Formula	Method	Remark	Result
a-(Ta2O5)0.71(Al2O3)0.17(Y2O3)0.12	r2SCAN with HSE06's shift	a learned potential made the glass	computed optical band gap E_g from the Tauc plot 4.83 eV; refractive index at a wavelength of 633 nm 1.987
a-(GeO2)0.324(Al2O3)0.117(TeO2)0.559	r2SCAN+rVV10	a learned potential made the glass	mass per unit volume 4.689 g/cm^3; elastic modulus 51.7 GPa; mean cation coordination number 4.16; avg. bond length 1.852 Å; formation energy per atom (E_form) -1.67 eV/atom
a-Ge25Sb18S57 (at.%)	r2SCAN+rVV10	a learned potential made the glass	mass per unit volume 3.631 g/cm^3; elastic modulus 23.2 GPa; average coordination number 2.69; avg. bond length 2.374 Å; formation energy per atom (E_form) -0.212 eV/atom
a-Y0.47Si0.39Zr0.14O1.636N0.086	r2SCAN with HSE06's shift	a learned potential made the glass	computed optical band gap E_g from the Tauc plot 5.00 eV; refractive index at a wavelength of 633 nm 1.857